Simulation summary

1. La<sub>4</sub>PTe<sub>2</sub>O [P2/m, no. 10]: DFT (PBEsol) E<sub>form</sub> -1.84 eV per atom
2. LaBaNaBr<sub>6</sub> [P3, no. 143], under biaxial strain of -0.5% in the (0001) plane: DFT (PBEsol) (remark: doubtful) effective mass of electrons 7.29 m_0
3. Al<sub>2</sub>GaScO<sub>6</sub> [P-3m1, no. 164], +3% [0001] uniaxial strain, lateral dimensions fixed: DFT-LDA calculated band gap 3.23 eV
4. Re<sub>4</sub>YBaP<sub>4</sub> [P4/mmm, no. 123], under an applied pressure of 3 GPa: PBEsol+SOC density of states N(E) averaged over approximately E<sub>F</sub> ± 0.2 eV 0.565 states/eV per atom